DFT (r2SCAN) gives a pair of substitutional titanium atoms on the Al sublattice of cubic aluminium (Fm-3m) (108-site cell, d_pair = 4.96 Å, site-to-site distance 4.88 Å, 2 host neighbors in common) (remark: this method missed its lab check on indium's pairs in Cu and Ag) an E_bind (> 0 attractive, < 0 repulsive) of 0.008 eV.

HSE06+rVV10 on r2SCAN+rVV10 geometries gives single Fe atom on unsupported 1H-phase MoSe2 monolayer with one Mo atom removed (remark: the same calculation in r2SCAN+rVV10 missed its lab check) a binding energy at the most stable site, relative to the free atom (positive = bound) of 7.08 eV and an energy relative to an adatom on the pristine sheet at its deepest site of -6.35 eV.

PBEsol on rescaled r2SCAN geometries predicts that the C-C pair (interstitial C) in Cu (Fm-3m) (108-site supercell, 1.34 Å apart, sharing 3 host neighbours, one C beside 4 Cu, one C beside 6 Cu) (remark: not checked against measurements) has an E_bind (> 0 attractive, < 0 repulsive) of -0.311 eV.

RPBE on r2SCAN+rVV10 geometries gives one Cr atom on free-standing monolayer graphene with a single-hexagon pore of six missing atoms (remark: the same calculation in r2SCAN+rVV10 missed its lab check) a binding energy at the most stable site, relative to the free atom (positive = bound) of 6.23 eV and an energy relative to an adatom on the pristine sheet at its deepest site of -6.27 eV.

HSE06+rVV10 on r2SCAN+rVV10 geometries gives one Nb atom on free-standing monolayer h-BN with a four-atom hole (one N and its three neighbours) whose 6 rim atoms are replaced by O (remark: the same calculation in r2SCAN+rVV10 missed its lab check) a binding energy at the most stable site, relative to the free atom (positive = bound) of 0.77 eV and an energy relative to an adatom on the pristine sheet at its deepest site of 0.15 eV.

RPBE on r2SCAN+rVV10 geometries gives single Mn atom on freestanding 1T-HfSe2 monolayer with two Se vacancies at nearest sites on opposite faces (remark: the same calculation in r2SCAN+rVV10 missed its lab check; the empty opening is metastable) a binding energy at the most stable site, relative to the free atom (positive = bound) of 2.38 eV and an energy relative to an adatom on the pristine sheet at its deepest site of -0.57 eV.

RPBE on rescaled r2SCAN geometries gives the complex formed by two interstitial carbon atoms in tetragonal copper dialuminide (I4/mcm) (structure: θ phase, supercell: 96 sites, pair distance: 5.16 Å, shared host neighbours: none, coordination of each C: 4 Al) (remark: not checked against measurements; may not be converged with the k-mesh) an E_bind (> 0 attractive, < 0 repulsive) of -0.013 eV.

HSE06+rVV10 on r2SCAN+rVV10 geometries gives one Ir atom on a free-standing 1H-WSe2 monolayer with a top-bottom Se vacancy pair at the closest possible separation (remark: the same calculation in r2SCAN+rVV10 missed its lab check) a binding energy at the most stable site, relative to the free atom (positive = bound) of 5.37 eV, a saddle-point energy for passing through, measured from the free-atom limit of -4.53 eV, an energy relative to an adatom on the pristine sheet at its deepest site of -2.87 eV and an E_TS for penetration vs. adatom on the pristine sheet of -2.03 eV.